Iridium substituting for indium (Ir_In) in c-indium sesquioxide (charge +1, spin 1/2, on the In site with 6 O at a mean 2.18 Å, about Ci symmetry, nucleus: In with 6 O at 2.13 to 2.24 Å, 3.35 Å from the atom with the most spin, mean of 2 alike) was studied in r2SCAN on HSE06 geometries (remark: the isotropic part lacks core polarization), where its ¹¹⁵In isotropic hyperfine constant equals -24.2 MHz and its ¹¹⁵In anisotropic HF coupling A_aniso (A∥ = A_iso + 2A_aniso) equals 0.29 MHz.